Computed values

Compound	Symmetry	System	expt.	Theory	Result
NiGa₂S₄	I4̄	-	-	r2SCAN meta-GGA	calculated density 3.796 g/cm^3; mean nearest-neighbour distance 2.265 Å; a 5.293 Å; length of lattice vector c 10.20 Å; average of the 4 shortest interatomic distances from the Ni site 2.256 Å
CsRbAu₂F₈	Imm2	-	-	r2SCAN meta-GGA	calculated density 5.864 g/cm^3; b lattice parameter 6.558 Å; length of lattice vector c 12.40 Å; average distance from Cs to its 12 nearest neighbors 3.147 Å; average distance from Rb to its 12 nearest neighbors 3.129 Å
Cd₃Ga₂	P3̄m1	-	-	DFT (PBEsol)	calculated density 7.271 g/cm^3; mean nearest-neighbour distance 2.832 Å; a 4.508 Å; length of lattice vector c 6.184 Å; mean distance between the Cd site and its first-shell neighbors 3.059 Å
Ga₂BP₃	Imm2	-	-	DFT (PBEsol)	calculated density 3.994 g/cm^3; mean nearest-neighbour distance 2.103 Å; a 3.588 Å; b lattice parameter 10.85 Å; length of lattice vector c 5.196 Å; average of the 4 shortest interatomic distances from the Ga site 2.330 Å
CdPb₄S₅	Immm	-	-	r2SCAN meta-GGA	calculated density 7.203 g/cm^3; mean nearest-neighbour distance 2.852 Å; a 4.116 Å; b lattice parameter 5.928 Å; length of lattice vector c 20.81 Å; average of the 6 shortest interatomic distances from the Cd site 2.819 Å
BeZnSi₂Sb₄	I4̄	-	-	DFT (PBEsol)	calculated density 5.016 g/cm^3; mean nearest-neighbour distance 2.499 Å; a 5.899 Å; length of lattice vector c 11.75 Å; average distance from Sb to its 4 nearest neighbors 2.552 Å
ScZrRhCu	F4̄3m	+0.75% biaxial strain parallel to (001)	-	r2SCAN meta-GGA	calculated density 7.266 g/cm^3; mean nearest-neighbour distance 2.822 Å; shortest Cu–neighbor distance in the first coordination shell 2.822 Å; maximum first-shell Cu–neighbour separation r_max 2.822 Å; ε⊥ (normal to the (001) plane) -0.905 %
Ba₂SbZnN	P4/mmm	-	-	DFT (PBEsol)	calculated density 5.771 g/cm^3; mean nearest-neighbour distance 2.712 Å; a 5.539 Å; length of lattice vector c 4.463 Å; average of the 2 shortest interatomic distances from the Sb site 2.231 Å
PbSn₃S₄	Cmmm	-	-	r2SCAN meta-GGA	calculated density 5.739 g/cm^3; mean nearest-neighbour distance 2.907 Å; a 8.272 Å; b lattice parameter 11.69 Å; length of lattice vector c 4.137 Å; average distance from S to its 6 nearest neighbors 2.925 Å
CdTl₄Sb₄Se	R3m	-	-	r2SCAN meta-GGA	calculated density 6.925 g/cm^3; mean nearest-neighbour distance 2.834 Å; a 4.678 Å; length of lattice vector c 56.79 Å; average of the 4 shortest interatomic distances from the Tl site 2.870 Å
YGeTe₃	P3̄1m	-	-	rVV10	calculated density 5.276 g/cm^3; mean nearest-neighbour distance 2.710 Å; a 7.397 Å; length of lattice vector c 7.231 Å; average of the 6 shortest interatomic distances from the Y site 3.134 Å
AgCu₅	Cmmm	-	-	r2SCAN meta-GGA	calculated density 9.467 g/cm^3; mean nearest-neighbour distance 2.540 Å; a 3.675 Å; b lattice parameter 10.99 Å; length of lattice vector c 3.697 Å; average of the 12 shortest interatomic distances from the Ag site 2.631 Å
LiHBrI	Pm	-	-	r2SCAN meta-GGA	calculated density 3.134 g/cm^3; mean nearest-neighbour distance 2.097 Å; a 4.101 Å; b lattice parameter 4.031 Å; length of lattice vector c 6.932 Å; interaxial angle β in the conventional cell 96.78 deg
Ir₂SnGeSe₈	P1̄	-	-	r2SCAN+D3(BJ)	calculated density 7.461 g/cm^3; mean nearest-neighbour distance 2.501 Å; a 6.029 Å; b lattice parameter 7.348 Å; length of lattice vector c 7.474 Å; average distance from Sn to its 6 nearest neighbors 2.687 Å
TiRu₂Al₃	P4/mmm	-	-	r2SCAN meta-GGA	calculated density 6.413 g/cm^3; mean nearest-neighbour distance 2.581 Å; a 3.019 Å; length of lattice vector c 9.405 Å; average of the 8 shortest interatomic distances from the Ru site 2.562 Å
WO₃	Pnma	-	WO3 (P21/c): density = 7.16 g/cm³ (specific gravity)	DFT (PBEsol)	calculated density 7.174 g/cm^3; mean nearest-neighbour distance 1.900 Å; a 5.370 Å; b lattice parameter 7.521 Å; length of lattice vector c 5.315 Å; average of the 6 shortest interatomic distances from the W site 1.900 Å
Ba₂Ag₂SeTeBr₂	P4mm	-	-	HSE06 hybrid DFT	calculated density 5.935 g/cm^3; mean nearest-neighbour distance 3.035 Å; a 4.897 Å; length of lattice vector c 9.998 Å; average of the 4 shortest interatomic distances from the Br site 3.211 Å
Rb2NaRhI6	P-3m1	-	-	r2SCAN meta-GGA	calculated density 4.147 g/cm^3; mean nearest-neighbour distance 2.969 Å; a 8.034 Å; length of lattice vector c 7.581 Å; mean I NN distance 2.714 Å
InGa₂Sb₂P	Cmc2₁	-	-	r2SCAN meta-GGA	calculated density 5.314 g/cm^3; mean nearest-neighbour distance 2.506 Å; a 4.242 Å; b lattice parameter 22.09 Å; length of lattice vector c 7.052 Å; average distance from P to its 4 nearest neighbors 2.466 Å
YAgAuIn	I4̄m2	-	-	r2SCAN meta-GGA	calculated density 10.09 g/cm^3; mean nearest-neighbour distance 3.006 Å; average distance from Ag to its 8 nearest neighbors 3.006 Å; average distance from Au to its 8 nearest neighbors 3.006 Å
MgLa₄Cu	P4/mmm	-	-	r2SCAN meta-GGA	calculated density 5.832 g/cm^3; mean nearest-neighbour distance 3.300 Å; a 3.798 Å; length of lattice vector c 12.70 Å; average of the 8 shortest interatomic distances from the Cu site 3.170 Å
AsCrF₆	R3̄	-	-	r2SCAN meta-GGA	calculated density 3.850 g/cm^3; mean nearest-neighbour distance 1.931 Å; length of lattice vector c 13.80 Å; average of the 6 shortest interatomic distances from the As site 2.047 Å
CaCdZn₂Se₄	Pmm2	-	-	r2SCAN meta-GGA	calculated density 4.609 g/cm^3; mean nearest-neighbour distance 2.564 Å; a 4.189 Å; b lattice parameter 4.200 Å; length of lattice vector c 12.27 Å; average of the 4 shortest interatomic distances from the Ca site 2.798 Å
NbWS3Se	P3m1	-	-	rVV10	calculated density 6.263 g/cm^3; mean nearest-neighbour distance 2.494 Å; a 3.329 Å; length of lattice vector c 12.48 Å; average of the 6 shortest interatomic distances from the W site 2.515 Å
TiCu₃In₄	P4/mmm	-	-	r2SCAN meta-GGA	calculated density 8.323 g/cm^3; mean nearest-neighbour distance 2.838 Å; a 4.279 Å; length of lattice vector c 7.603 Å; average of the 12 shortest interatomic distances from the In site 2.917 Å
ZnAlSbS	R3m	-	-	r2SCAN meta-GGA	calculated density 4.139 g/cm^3; mean nearest-neighbour distance 2.423 Å; a 4.151 Å; length of lattice vector c 19.86 Å; average of the 4 shortest interatomic distances from the Sb site 2.592 Å
K₂NaIrH₆	Fm3̄m	+1.6% biaxial strain parallel to (110)	-	r2SCAN meta-GGA	calculated density 3.764 g/cm^3; mean nearest-neighbour distance 1.980 Å; shortest Ir–neighbor distance in the first coordination shell 1.684 Å; maximum first-shell Ir–neighbour separation r_max 1.685 Å; ε⊥ (normal to the (110) plane) -0.789 %
Pb3ZnS4	P4/mmm	-	-	r2SCAN meta-GGA	calculated density 6.840 g/cm^3; mean nearest-neighbour distance 2.636 Å; a 4.148 Å; length of lattice vector c 11.50 Å; average of the 6 shortest interatomic distances from the Zn site 2.757 Å
V3Ag4	P6/mmm	-	-	r2SCAN meta-GGA	calculated density 8.957 g/cm^3; mean nearest-neighbour distance 2.573 Å; a 4.828 Å; length of lattice vector c 5.367 Å; mean distance between the Ag site and its first-shell neighbors 2.947 Å
CuScTe2	I-42d	-	-	r2SCAN meta-GGA	calculated density 4.969 g/cm^3; mean nearest-neighbour distance 2.658 Å; a 6.238 Å; length of lattice vector c 12.49 Å; average of the 4 shortest interatomic distances from the Sc site 2.802 Å
CuAl₅	C2/m	-	-	r2SCAN meta-GGA	calculated density 3.635 g/cm^3; mean nearest-neighbour distance 2.740 Å; a 4.814 Å; b lattice parameter 8.371 Å; length of lattice vector c 4.763 Å; interaxial angle β in the conventional cell 109.2 deg
Ga₄AsP₃	Amm2	-	-	HSE06 hybrid DFT	calculated density 4.182 g/cm^3; mean nearest-neighbour distance 2.370 Å; a 3.905 Å; b lattice parameter 9.487 Å; length of lattice vector c 9.576 Å; average distance from As to its 4 nearest neighbors 2.438 Å